ωB97M-V//ωB97X-D3(BJ) run on gaseous StBu, name: tert-butanethiyl radical finished: S-centred 3p character of the orbital holding the additional electron in the structurally relaxed anion = 93 %, RMS radius of the excess-electron orbital in the relaxed anion = 1.5 Å